HfP2O6F2 [P-3m1, #164] by SevenNet-l3i5+D3(BJ) (machine-learned potential) -> bulk modulus 37 GPa
Cs2VI3F [Immm, #71] by MS1 -> magnetization M 0.43 μB per atom
LaMoN3 [Ama2], on the lattice of YMoN3 by HSE06 hybrid DFT -> lowest zone-center optical phonon frequency (negative if imaginary) 35.04 cm⁻¹
NiCuIn4 [P4/mmm, #123] by rMS-RPBEl -> atomic volume 20.2 A^3/atom
Ga4PAsSb2 [R3m, #160], at a pressure of 6 GPa by r2SCAN+rVV10 -> atomic volume 23.0 A^3/atom
zirconium tetrafluoride [Fdd2, #43] by HSE06+BSE -> lowest direct exciton binding energy 3.805 eV, lowest dipole-allowed exciton energy 6.516 eV, n(589 nm) with excitonic effects 1.540 [experiment: ZrF4 (phase not stated): refractive index 1.59 (monoclinic)]
antiperovskite La3InO [Pm-3m], +0.75% uniaxial strain along [110] by r2SCAN+D4 -> atomic volume 26.2 A^3/atom
CaTiN2 [I-42d, #122] by r2SCAN meta-GGA -> calculated minimum direct band gap 3.063 eV
chalcopyrite cadmium silicon phosphide by RPA@r2SCAN -> ΔEf -0.26 eV atom⁻¹ [experiment: formation enthalpy -108.8 kJ/mol, or -0.2819 eV/atom]
ScIn2AlN4 [R-3m, #166] by vdW-DF-cx -> ΔEf -0.90 eV atom⁻¹
Ga2PN [Pmc21, #26] by PET-MAD-S 1.6 (machine-learned potential) -> atomic volume 15.4 A^3/atom
SbPO2F6 [P-1, #2] by rVV10 -> ΔEf -2.30 eV atom⁻¹
Al2RuCu [Fm-3m, #225], in the Ti2RuCu lattice by BEEF-vdW (remark: without LO-TO splitting) -> ω_max(Γ) 264 cm⁻¹
VNO [I41md, #109], in the NbNO lattice by PBE0-1/3 -> calculated minimum direct band gap 3.114 eV
hafnium diphosphide [P6/mmm, #191] by DFT-LDA -> density of states within about 0.2 eV of the Fermi energy 0.663 states/eV per atom, average Fermi velocity 7.072 10⁵ m/s
Al6GaP4As3 [R3m] by SevenNet-l3i5 (machine-learned potential) -> bulk modulus 76 GPa